Formula & Symmetry & Functional & Remark & Highest zone-center phonon [cm⁻¹] \\
\hline
In2BN3 & No. 186 & PET-OMat-S (machine-learned potential) & without LO-TO splitting & 1180 \\
Li4Ti2SnSiO10 & No. 115 & SevenNet-l3i5 (machine-learned potential) & without LO-TO splitting & 876 \\